Simulation summary

According to r2SCAN on r2SCAN+rVV10 geometries, a surface O atom (bonded to Si, and to Hf of the adsorbate; 0.3 Å below the adsorbate-free surface's top heavy atom) beside the adsorbed product of the step O-Hf(NEt2)3* + H2O → O-Hf(NEt2)2(OH)* + HNEt2 (earlier: Hf(NEt2)4 binds at O-H and loses NEt2 as HNEt2) on (101) surface of α-cristobalite SiO2 with a single-silanol density of 4.9 nm⁻² (coverage = 0.61/nm2) (remark: the product may have lower forms) has a ground-state q_Bader(O) of -1.49 e and a Bader charge of O with the core hole (hole charge included) of -0.84 e.